Calculations on the reaction O-H* + Hf(MeCp)2Me(OMe) → O-Hf(MeCp)2Me* + MeOH (Hf(MeCp)2Me(OMe) = methoxo(methyl)bis(methylcyclopentadienyl)hafnium) at a full inhibitor layer of acetylacetone (enol) (bound by Hacac + OH* → C5H7O2* + H2O; 3.3 per nm²) on a-HfO2 slab with 6.7 surface OH per nm² (in-plane cell area 1.19 nm²) with optB88-vdW//r²SCAN+rVV10 (remark: not checked against measurements; a spectator ligand has slipped on or left its metal; a surface atom is drawn up, over an unknown barrier; one patch of a glass that a learned potential made) yield a reaction energy before product desorption, relative to the separated reactants of 1.48 eV and a reaction energy from the separated reactants to the separated products of 2.56 eV. Calculations on the reaction Ru(cymene)(chd) → C16H21Ru* + H* (by C-H scission; Ru(cymene)(chd) = (1,3-cyclohexadiene)(p-cymene)ruthenium) on OH-terminated a-WO3 (4.1 OH/nm²) as a model for tungsten native oxide (in-plane cell area 1.46 nm²) with rev-vdW-DF2//r²SCAN+rVV10 (remark: not checked against measurements; one patch of a glass that a learned potential made) yield a reaction energy before product desorption, relative to the separated reactants of 0.12 eV.